Simulation summary

| Crystal | Space group | System | Theory | Remark | Result |
|---|---|---|---|---|---|
| amorphous Ga2O3 | - | reaction Ga-O + H2 → Ga-H + H-O of one molecule with one Ga-O bond, at one 1.79 Å bond picked for a low transition state, with the attacked Ga bonded to 4 O, and the leaving O to 2 Ga at an angle of 103° to the bond | PBE0-D3(BJ) on r2SCAN+rVV10 geometries | not checked against measurements; a learned potential made the glass; other bonds change too; the search is unsure in glasses with a metal; includes a lasting rearrangement of the glass | encounter complex energy relative to the infinitely separated molecule and glass 0.16 eV |
| (001)-oriented polar orthorhombic Hf0.5Zr0.5O2 (space group Pca2_1) between short-circuited (110)-oriented chromium electrodes | - | 8 cation planes thick, ordered alloy, bcc Cr strained to fit the film, abrupt single-domain model, polarization counted from cubic fluorite, polarized from bottom to top, with one O moved from the film's outermost layer into the electrode at the top interface, one per 79 Å², neutral cell, planes counted from the interface that the polarization points away from | r2SCAN+rVV10 | not checked against measurements; the electrode is strained by up to 5.4% | PDOS of cation plane 7 at the Fermi level 0.0096 per eV per cation; PDOS of cation plane 8 at the Fermi level 0.18 per eV per cation |
| interstitial H in amorphous In-Ga-Sn oxide (In:Ga:Sn = 4:1:1) | - | Fermi level at the conduction band minimum, against ½H2 | HSE06 (relaxed in HSE06) | a learned potential made the glass; the activation energy is too high, to judge by measurements on In-Ga-Zn oxides | standard deviation among samples of the sum E_f(most stable site) + long-range Em, charge +1 0.05 eV |
| ordered Hf0.5Zr0.5O2 | Pc, No. 7 | (Ti_Hf + Y_Hf) complex, polar orthorhombic phase, Hf and Zr in alternate (001) planes, charge -1, atom: Y with 7 O at 2.15 to 2.36 Å, part of the defect | r²SCAN | - | ground-state Bader charge of Y 2.24 e |
| the aqueous cleavage of the Si-Si bond of SiF-Si at a corner of a ten-atom cage cut from silicon and capped with H, as on a (111) face (a cluster model of silicon) by acid hydrolysis with H3O⁺ | - | 3 further explicit waters, etchant at 1 mol/L, associative path | r2SCAN-D4/SMD//B3LYP-D4 | this method missed its lab check; rough, as its top isn't a saddle; a lower path may exist; probably too high, as the hydronium must stay beside the bond | Gibbs energy of activation at 25 °C taken as the largest increase from the reactants or any preceding minimum 162.3 kJ mol⁻¹; log10 of the pseudo-first-order Eyring rate constant per bond in s⁻¹ at 25 °C and 1 mol/L etchant -15.6 |
| third transition state in the aqueous cleavage of the Si-P bond of SiH2(OH)-PH2 (a cluster model of phosphorus-doped silicon) by NH2O⁻ | - | 3 further explicit waters, etchant at 1 mol/L, associative path; at this point: H transfer | B3LYP-D4/C-PCM | - | distance between the central Si and the leaving P 3.988 Å; magnitude of the imaginary frequency ν‡ 1090 cm^-1 |
| tetragonal germania | - | point defect As_Ge, charge 0, spin 1/2, about D2h symmetry, nucleus: O with 3 Ge at 1.87 to 1.91 Å, 4.42 Å from the atom with the most spin, mean of 8 alike | DD-PBE0 on HSE06 geometries | this charge is never the stable one | ¹⁷O A_iso -7.50 MHz; anisotropic ¹⁷O hyperfine coupling constant b (A∥ = a + 2b) -0.85 MHz; ¹⁷O quadrupole coupling constant 8.02 MHz; local spin population from Voronoi analysis 0.005 electrons |
| PtAl2 (platinum dialuminide) | Fm-3m, No. 225 | fluorite lattice, [111] tensile loading under constant 8 GPa hydrostatic confinement, all other strains free to relax, stress and strain as increments from the hydrostatic preload | r²SCAN | past the first instability in r2SCAN | lateral strain ε_lat normal to the plane containing the load axis and [1-10] at 10% longitudinal tensile strain -3.7 %; lateral strain ε_lat normal to the plane containing the load axis and [1-10] at 12.5% longitudinal tensile strain -4.6 %; lateral strain ε_lat normal to the plane containing the load axis and [1-10] at 15% longitudinal tensile strain -5.5 %; lateral strain ε_lat normal to the plane containing the load axis and [1-10] at 17.5% longitudinal tensile strain -6.3 %; lateral strain ε_lat normal to the plane containing the load axis and [1-10] at 18.8% longitudinal tensile strain -6.7 %; lateral strain ε_lat normal to the plane containing the load axis and [1-10] at 20% longitudinal tensile strain -7.2 % |
| the reaction Co(CH2CHCH2)(CO)3* → Co(CH2CHCH)(CO)3* + H* on Co/Si-terminated CoSi(100) precovered with 2.6 N(CH3)2 per nm² | - | 1.56 nm² cell | rev-vdW-DF2 | this method missed its lab check on clean surfaces' barriers; an adsorbed state may be short-lived | activation energy (Ea) relative to the adsorbed reactant state 0.34 eV |
| reaction Ti(N(CH3)2)2Cl2(g) + 2 SiHCl3(g) + 2 H2(g) → TiSi2(s) + 2 CH3NCH2(g) + 8 HCl(g) | - | - | r2SCAN+rVV10//rev-vdW-DF2 | this method missed its lab check, putting depositions too far uphill | electronic energy of reaction 9.71 eV; ΔG_rxn (200 °C, each gas at 1 bar) 6.05 eV; ΔG_rxn (300 °C, each gas at 1 bar) 5.37 eV; ΔG_rxn (400 °C, each gas at 1 bar) 4.69 eV |
| gaseous SiH2Et2 | - | name: diethylsilane | binary-encounter-Bethe (BEB) theory on G0W0 levels//ωB97X-D3(BJ) | not checked against measurements | electron impact energy at maximum σ_ion 68 eV |
| substitutional Sb on the Ti site in amorphous TiN | - | site-averaged | r²SCAN | not checked against measurements; a learned potential made the glass | E_f of the substitutional defect relative to bulk Sb and bulk Ti 5.41 eV |